Relaxed structures from a DFT study of TiCp adsorbed on Si/Ti-terminated Ti5Si3(0001)

They can include metastable forms and reference structures, such as a clean host or a free molecule. Learned potentials proposed many of the starting structures, and made any amorphous part.

A slab (C5H5Si36Ti55, net moment 4.7 μB), relaxed in rev-vdW-DF2 with the first 48 atoms held:
101
Lattice="12.894 0 0 -6.447 11.1665 0 0 0 25" pbc="T T F"
Si 6.447 0.807 6
Si 2.525 1.458 6
Si 10.369 1.458 6
Ti 0 1.858 6
Ti 4.838 2.793 6
Ti 8.056 2.793 6
Si 0 4.529 6
Si 3.922 5.18 6
Si 8.972 5.18 6
Ti 6.447 5.58 6
Ti -1.609 6.515 6
Ti 1.609 6.515 6
Si 6.447 8.251 6
Si -2.525 8.902 6
Si 2.525 8.902 6
Ti 0 9.303 6
Ti -4.838 10.237 6
Ti 4.838 10.237 6
Ti 4.298 0 7.276
Ti 8.596 0 7.276
Ti -2.149 3.722 7.276
Ti 2.149 3.722 7.276
Ti -4.298 7.444 7.276
Ti 4.298 7.444 7.276
Ti 1.609 0.929 8.552
Ti 11.285 0.929 8.552
Ti 6.447 1.864 8.552
Si 3.922 2.264 8.552
Si 8.972 2.264 8.552
Si 0 2.915 8.552
Ti 4.838 4.651 8.552
Ti 8.056 4.651 8.552
Ti 0 5.586 8.552
Si -2.525 5.987 8.552
Si 2.525 5.987 8.552
Si 6.447 6.637 8.552
Ti -1.609 8.373 8.552
Ti 1.609 8.373 8.552
Ti 6.447 9.308 8.552
Si -3.922 9.709 8.552
Si 3.922 9.709 8.552
Si 0 10.36 8.552
Ti 4.298 0 9.829
Ti 8.596 0 9.829
Ti -2.149 3.722 9.829
Ti 2.149 3.722 9.829
Ti -4.298 7.444 9.829
Ti 4.298 7.444 9.829
Si 6.446 0.774 11.098
Si 2.546 1.452 11.077
Si 10.34 1.476 11.097
Ti -0.001 1.844 11.108
Ti 4.849 2.799 11.109
Ti 8.03 2.811 11.082
Si -0.016 4.513 11.079
Si 3.915 5.202 11.078
Si 9.011 5.197 11.1
Ti 6.461 5.545 11.082
Ti -1.586 6.544 11.083
Ti 1.597 6.523 11.106
Si 6.442 8.208 11.1
Si -2.561 8.928 11.1
Si 2.554 8.918 11.097
Ti -0.002 9.271 11.083
Ti -4.876 10.243 11.081
Ti 4.865 10.251 11.083
Ti 2.149 3.721 12.375
Ti 4.297 0.016 12.546
Ti 8.595 -0.001 12.543
Ti -2.135 3.716 12.546
Ti -4.298 7.444 12.543
Ti 4.286 7.437 12.546
Ti 1.627 0.946 13.477
Ti 11.288 0.92 13.464
Ti 6.453 1.871 13.466
Ti 4.816 4.656 13.478
Ti 8.07 4.656 13.473
Ti 0.006 5.563 13.479
Ti -1.621 8.383 13.473
Ti 1.599 8.375 13.464
Ti 6.445 9.293 13.473
Si 3.931 2.286 13.733
Si 8.947 2.28 13.673
Si 0.014 2.897 13.731
Si -2.494 6 13.67
Si 2.502 5.984 13.727
Si 6.442 6.603 13.669
Si -3.95 9.73 13.668
Si 3.949 9.722 13.676
Si -0.002 10.329 13.675
Ti 2.149 3.724 15.03
H 2.665 5.976 17.05
H 3.052 1.625 17.074
H 0.422 2.228 17.085
C 2.624 2.624 17.065
C 1.241 2.942 17.073
C 3.356 3.848 17.057
H 4.44 3.944 17.064
C 1.113 4.359 17.051
H 0.178 4.918 17.056
C 2.422 4.917 17.056

A slab (C5H5Si36Ti55, net moment 3.8 μB), relaxed in rev-vdW-DF2 with the first 48 atoms held:
101
Lattice="12.894 0 0 -6.447 11.1665 0 0 0 25" pbc="T T F"
Si 6.447 0.807 6
Si 2.525 1.458 6
Si 10.369 1.458 6
Ti 0 1.858 6
Ti 4.838 2.793 6
Ti 8.056 2.793 6
Si 0 4.529 6
Si 3.922 5.18 6
Si 8.972 5.18 6
Ti 6.447 5.58 6
Ti -1.609 6.515 6
Ti 1.609 6.515 6
Si 6.447 8.251 6
Si -2.525 8.902 6
Si 2.525 8.902 6
Ti 0 9.303 6
Ti -4.838 10.237 6
Ti 4.838 10.237 6
Ti 4.298 0 7.276
Ti 8.596 0 7.276
Ti -2.149 3.722 7.276
Ti 2.149 3.722 7.276
Ti -4.298 7.444 7.276
Ti 4.298 7.444 7.276
Ti 1.609 0.929 8.552
Ti 11.285 0.929 8.552
Ti 6.447 1.864 8.552
Si 3.922 2.264 8.552
Si 8.972 2.264 8.552
Si 0 2.915 8.552
Ti 4.838 4.651 8.552
Ti 8.056 4.651 8.552
Ti 0 5.586 8.552
Si -2.525 5.987 8.552
Si 2.525 5.987 8.552
Si 6.447 6.637 8.552
Ti -1.609 8.373 8.552
Ti 1.609 8.373 8.552
Ti 6.447 9.308 8.552
Si -3.922 9.709 8.552
Si 3.922 9.709 8.552
Si 0 10.36 8.552
Ti 4.298 0 9.829
Ti 8.596 0 9.829
Ti -2.149 3.722 9.829
Ti 2.149 3.722 9.829
Ti -4.298 7.444 9.829
Ti 4.298 7.444 9.829
Ti 8.018 2.789 11.027
Ti 6.439 5.523 11.005
Si 2.555 1.471 11.13
Si 10.325 1.482 11.122
Ti -0.006 1.829 11.088
Ti 4.862 2.808 11.06
Si 0.003 4.503 11.082
Si 8.995 5.171 11.08
Ti -1.59 6.521 11.114
Ti 1.569 6.538 11.079
Si 6.432 8.197 11.128
Si -2.525 8.919 11.056
Si 2.537 8.921 11.07
Ti 0.003 9.275 11.075
Ti -4.856 10.234 11.134
Ti 4.857 10.255 11.09
Si 6.431 0.764 11.167
Si 3.882 5.197 11.151
Ti -4.235 7.447 12.389
Ti 2.107 3.737 12.547
Ti -2.104 3.757 12.527
Ti 4.206 7.487 12.512
Ti 2.147 11.121 12.541
Ti -2.208 11.092 12.573
Si 6.413 6.695 13.398
Ti 1.59 0.892 13.499
Ti 11.3 0.913 13.478
Ti 6.46 2.033 13.548
Si 9.014 2.251 13.524
Ti 7.991 4.656 13.49
Ti -0.004 5.574 13.478
Ti -1.623 8.375 13.471
Ti 1.588 8.377 13.461
Ti 6.425 9.3 13.498
Si 3.906 2.251 13.58
Ti 4.91 4.624 13.616
Si 0.001 2.864 13.715
Si -2.524 5.986 13.742
Si 2.491 5.997 13.673
Si 3.939 9.728 13.732
Si -0.018 10.372 13.658
Si -3.981 9.64 13.868
Ti 8.307 7.063 14.961
C 6.592 3.938 15.237
H 6.655 2.863 15.58
C 7.791 4.787 15.707
C 5.422 4.679 15.796
H 4.428 4.224 15.922
H 8.688 4.238 16.019
C 5.853 5.782 16.548
C 7.266 5.864 16.564
H 5.183 6.466 17.071
H 7.816 6.305 17.408

A slab (C5H5Si36Ti55, net moment 4.7 μB), relaxed in rev-vdW-DF2 with the first 48 atoms held:
101
Lattice="12.894 0 0 -6.447 11.1665 0 0 0 25" pbc="T T F"
Si 6.447 0.807 6
Si 2.525 1.458 6
Si 10.369 1.458 6
Ti 0 1.858 6
Ti 4.838 2.793 6
Ti 8.056 2.793 6
Si 0 4.529 6
Si 3.922 5.18 6
Si 8.972 5.18 6
Ti 6.447 5.58 6
Ti -1.609 6.515 6
Ti 1.609 6.515 6
Si 6.447 8.251 6
Si -2.525 8.902 6
Si 2.525 8.902 6
Ti 0 9.303 6
Ti -4.838 10.237 6
Ti 4.838 10.237 6
Ti 4.298 0 7.276
Ti 8.596 0 7.276
Ti -2.149 3.722 7.276
Ti 2.149 3.722 7.276
Ti -4.298 7.444 7.276
Ti 4.298 7.444 7.276
Ti 1.609 0.929 8.552
Ti 11.285 0.929 8.552
Ti 6.447 1.864 8.552
Si 3.922 2.264 8.552
Si 8.972 2.264 8.552
Si 0 2.915 8.552
Ti 4.838 4.651 8.552
Ti 8.056 4.651 8.552
Ti 0 5.586 8.552
Si -2.525 5.987 8.552
Si 2.525 5.987 8.552
Si 6.447 6.637 8.552
Ti -1.609 8.373 8.552
Ti 1.609 8.373 8.552
Ti 6.447 9.308 8.552
Si -3.922 9.709 8.552
Si 3.922 9.709 8.552
Si 0 10.36 8.552
Ti 4.298 0 9.829
Ti 8.596 0 9.829
Ti -2.149 3.722 9.829
Ti 2.149 3.722 9.829
Ti -4.298 7.444 9.829
Ti 4.298 7.444 9.829
Si 6.442 0.764 11.1
Si 2.554 1.473 11.098
Si 10.333 1.483 11.1
Ti -0.002 1.827 11.083
Ti 4.866 2.807 11.083
Ti 8.018 2.799 11.082
Si -0.001 4.496 11.097
Si 3.893 5.198 11.097
Si 8.993 5.174 11.078
Ti 6.446 5.566 11.107
Ti -1.597 6.522 11.108
Ti 1.582 6.533 11.082
Si 6.432 8.235 11.079
Si -2.532 8.924 11.078
Si 2.564 8.919 11.1
Ti 0.014 9.267 11.082
Ti -4.849 10.245 11.107
Ti 4.861 10.267 11.082
Ti -4.298 7.444 12.375
Ti 8.596 -0.001 12.543
Ti -2.149 3.737 12.546
Ti 2.148 3.721 12.543
Ti 4.312 7.438 12.546
Ti -2.161 11.159 12.546
Ti 1.6 0.93 13.465
Ti 11.272 0.938 13.473
Ti 6.445 1.848 13.473
Ti 4.841 4.642 13.463
Ti 8.075 4.669 13.479
Ti 0.006 5.593 13.465
Ti -1.632 8.379 13.477
Ti 1.623 8.378 13.472
Ti 6.453 9.287 13.479
Si 3.949 2.278 13.675
Si 8.945 2.285 13.668
Si -0.002 2.884 13.676
Si -2.516 6.008 13.732
Si 2.501 6.002 13.673
Si 6.461 6.619 13.729
Si -3.945 9.706 13.73
Si 3.954 9.722 13.67
Si -0.005 10.325 13.668
Ti -4.297 7.445 15.03
C 7.698 8.279 17.046
H 6.9 9.018 17.047
H 9.034 5.204 17.077
H 6.583 6.338 17.068
C 8.821 6.27 17.064
C 7.531 6.868 17.066
H -2.026 7.187 17.084
C -3.106 7.317 17.07
C -3.798 8.555 17.057
H -3.343 9.542 17.053

A slab (C5H5Si36Ti55, net moment 4.7 μB), relaxed in rev-vdW-DF2 with the first 48 atoms held:
101
Lattice="12.894 0 0 -6.447 11.1665 0 0 0 25" pbc="T T F"
Si 6.447 0.807 6
Si 2.525 1.458 6
Si 10.369 1.458 6
Ti 0 1.858 6
Ti 4.838 2.793 6
Ti 8.056 2.793 6
Si 0 4.529 6
Si 3.922 5.18 6
Si 8.972 5.18 6
Ti 6.447 5.58 6
Ti -1.609 6.515 6
Ti 1.609 6.515 6
Si 6.447 8.251 6
Si -2.525 8.902 6
Si 2.525 8.902 6
Ti 0 9.303 6
Ti -4.838 10.237 6
Ti 4.838 10.237 6
Ti 4.298 0 7.276
Ti 8.596 0 7.276
Ti -2.149 3.722 7.276
Ti 2.149 3.722 7.276
Ti -4.298 7.444 7.276
Ti 4.298 7.444 7.276
Ti 1.609 0.929 8.552
Ti 11.285 0.929 8.552
Ti 6.447 1.864 8.552
Si 3.922 2.264 8.552
Si 8.972 2.264 8.552
Si 0 2.915 8.552
Ti 4.838 4.651 8.552
Ti 8.056 4.651 8.552
Ti 0 5.586 8.552
Si -2.525 5.987 8.552
Si 2.525 5.987 8.552
Si 6.447 6.637 8.552
Ti -1.609 8.373 8.552
Ti 1.609 8.373 8.552
Ti 6.447 9.308 8.552
Si -3.922 9.709 8.552
Si 3.922 9.709 8.552
Si 0 10.36 8.552
Ti 4.298 0 9.829
Ti 8.596 0 9.829
Ti -2.149 3.722 9.829
Ti 2.149 3.722 9.829
Ti -4.298 7.444 9.829
Ti 4.298 7.444 9.829
Si 6.442 0.764 11.1
Si 2.554 1.473 11.097
Si 10.333 1.483 11.1
Ti -0.002 1.827 11.083
Ti 4.866 2.807 11.083
Ti 8.018 2.799 11.081
Si -0.001 4.496 11.097
Si 3.893 5.198 11.098
Si 8.994 5.175 11.078
Ti 6.446 5.567 11.108
Ti -1.597 6.522 11.107
Ti 1.583 6.533 11.082
Si 6.431 8.236 11.078
Si -2.532 8.924 11.078
Si 2.564 8.919 11.099
Ti 0.014 9.267 11.082
Ti -4.849 10.245 11.107
Ti 4.861 10.267 11.082
Ti -4.298 7.444 12.375
Ti 8.596 -0.001 12.543
Ti -2.149 3.737 12.546
Ti 2.148 3.721 12.543
Ti 4.312 7.438 12.546
Ti -2.162 11.158 12.547
Ti 1.6 0.931 13.464
Ti 11.273 0.938 13.473
Ti 6.445 1.849 13.473
Ti 4.842 4.642 13.465
Ti 8.071 4.667 13.478
Ti 0.006 5.594 13.464
Ti -1.633 8.381 13.479
Ti 1.624 8.379 13.472
Ti 6.453 9.285 13.477
Si 3.949 2.278 13.675
Si 8.945 2.285 13.668
Si -0.002 2.885 13.676
Si -2.515 6.008 13.728
Si 2.501 6.003 13.673
Si 6.461 6.619 13.732
Si -3.945 9.706 13.73
Si 3.954 9.722 13.67
Si -0.004 10.326 13.669
Ti -4.298 7.445 15.03
H -2.642 5.832 17.048
H 7.594 5.37 17.061
C 8.075 6.346 17.055
C -3.421 6.59 17.055
C 7.409 7.607 17.064
H 6.332 7.759 17.072
C -3.218 7.998 17.052
H -2.256 8.507 17.059
C -4.496 8.624 17.075
H -4.681 9.695 17.087

A slab (C5H5Si36Ti55, net moment 4.7 μB), relaxed in rev-vdW-DF2 with the first 48 atoms held:
101
Lattice="12.894 0 0 -6.447 11.1665 0 0 0 25" pbc="T T F"
Si 6.447 0.807 6
Si 2.525 1.458 6
Si 10.369 1.458 6
Ti 0 1.858 6
Ti 4.838 2.793 6
Ti 8.056 2.793 6
Si 0 4.529 6
Si 3.922 5.18 6
Si 8.972 5.18 6
Ti 6.447 5.58 6
Ti -1.609 6.515 6
Ti 1.609 6.515 6
Si 6.447 8.251 6
Si -2.525 8.902 6
Si 2.525 8.902 6
Ti 0 9.303 6
Ti -4.838 10.237 6
Ti 4.838 10.237 6
Ti 4.298 0 7.276
Ti 8.596 0 7.276
Ti -2.149 3.722 7.276
Ti 2.149 3.722 7.276
Ti -4.298 7.444 7.276
Ti 4.298 7.444 7.276
Ti 1.609 0.929 8.552
Ti 11.285 0.929 8.552
Ti 6.447 1.864 8.552
Si 3.922 2.264 8.552
Si 8.972 2.264 8.552
Si 0 2.915 8.552
Ti 4.838 4.651 8.552
Ti 8.056 4.651 8.552
Ti 0 5.586 8.552
Si -2.525 5.987 8.552
Si 2.525 5.987 8.552
Si 6.447 6.637 8.552
Ti -1.609 8.373 8.552
Ti 1.609 8.373 8.552
Ti 6.447 9.308 8.552
Si -3.922 9.709 8.552
Si 3.922 9.709 8.552
Si 0 10.36 8.552
Ti 4.298 0 9.829
Ti 8.596 0 9.829
Ti -2.149 3.722 9.829
Ti 2.149 3.722 9.829
Ti -4.298 7.444 9.829
Ti 4.298 7.444 9.829
Si 6.442 0.764 11.1
Si 2.554 1.473 11.098
Si 10.333 1.483 11.1
Ti -0.002 1.827 11.084
Ti 4.866 2.807 11.083
Ti 8.018 2.799 11.081
Si -0.001 4.496 11.096
Si 3.893 5.198 11.098
Si 8.994 5.175 11.079
Ti 6.447 5.567 11.108
Ti -1.597 6.522 11.107
Ti 1.583 6.533 11.082
Si 6.431 8.236 11.078
Si -2.531 8.924 11.078
Si 2.564 8.919 11.099
Ti 0.014 9.267 11.082
Ti -4.849 10.245 11.107
Ti 4.861 10.267 11.082
Ti -4.298 7.444 12.375
Ti -2.149 3.737 12.546
Ti 2.148 3.721 12.543
Ti 4.312 7.438 12.546
Ti -2.162 11.158 12.546
Ti 2.149 11.165 12.543
Ti 1.6 0.93 13.465
Ti 11.273 0.938 13.473
Ti 6.445 1.848 13.473
Ti 4.842 4.642 13.465
Ti 8.072 4.667 13.479
Ti 0.007 5.593 13.463
Ti -1.634 8.381 13.479
Ti 1.623 8.378 13.472
Ti 6.453 9.287 13.477
Si 3.949 2.278 13.674
Si 8.945 2.285 13.667
Si -0.002 2.885 13.677
Si -2.516 6.008 13.728
Si 2.501 6.002 13.673
Si 6.461 6.619 13.732
Si -3.945 9.705 13.732
Si 3.954 9.722 13.669
Si -0.005 10.325 13.669
Ti -4.297 7.445 15.03
H 8.006 5.21 17.049
C 8.287 6.261 17.048
H -2.371 6.184 17.064
C -3.283 6.774 17.064
H 6.302 7.307 17.059
C 7.388 7.367 17.06
C -3.359 8.194 17.061
C -4.736 8.558 17.072
H -2.515 8.881 17.072
H -5.127 9.573 17.086
